Q: What does GGA-PBEsol give for RbAlS2 (Immm)?
A: The 193 nm extinction coefficient is 1.475.